Simulation summary

amorphous Ge32Te40Se28 was studied in r2SCAN+rVV10 (remark: a learned potential made the glass), where its mass per unit volume equals 4.926 g cm⁻³, its E equals 18.619 GPa, its average CN equals 2.657, its bond length (mean) equals 2.547 angstrom and its formation energy E_f equals -0.046 eV per atom.

amorphous Sc36Al35Hf29 oxide was studied in r2SCAN+rVV10 (remark: a learned potential made the glass), where its Born effective charge averaged over Al atoms equals 2.91 e, its Born effective charge averaged over Hf atoms equals 4.73 e, its Born effective charge averaged over O atoms equals -2.25 e and its Born effective charge averaged over Sc atoms equals 3.69 e.

In on Al's site in amorphous Zr2Al2O7 (mean over sites) was studied in HSE06 hybrid DFT (remark: this method missed its lab check; a learned potential made the glass), where its vertical defect level above E_v, charge state -1 to 0 equals 2.85 eV, its vertical charge transition level below the CBM, charge -1 to 0 equals 2.34 eV, its vertical defect level above E_v, charge state -2 to -1 equals 2.25 eV and its vertical charge transition level below the CBM, charge -2 to -1 equals 3.03 eV.

amorphous (SiO2)0.83(Al2O3)0.17 was studied in r2SCAN+rVV10 (remark: a learned potential made the glass), where its electronic dielectric constant ε_el equals 2.25 and its static relative permittivity equals 4.60.

amorphous Ge40Sb14Te46 was studied in r2SCAN meta-GGA (remark: a learned potential made the glass), where its static relative permittivity equals 33.976.

amorphous Ge50Se50 was studied in r2SCAN+rVV10 (remark: a learned potential made the glass), where its Born effective charge averaged over Ge atoms equals 2.01 e and its Born effective charge averaged over Se atoms equals -2.01 e.

amorphous Al35Ti7Te58 oxide was studied in r2SCAN+rVV10 (remark: a learned potential made the glass), where its volumetric mass density equals 4.74 g cm⁻³.

Interstitial Ti in amorphous Al2O3 (mean over sites) was studied in HSE06 hybrid DFT (remark: this method missed its lab check; a learned potential made the glass), where its vertical defect level above E_v, charge state +3 to +2 equals 4.54 eV, its vertical charge transition level below the CBM, charge +3 to +2 equals 0.93 eV, its vertical defect level above E_v, charge state +2 to +3 equals 1.05 eV, its vertical charge transition level below the CBM, charge +2 to +3 equals 4.41 eV, its vertical defect level above E_v, charge state +1 to +2 equals 2.37 eV and its vertical charge transition level below the CBM, charge +1 to +2 equals 3.09 eV.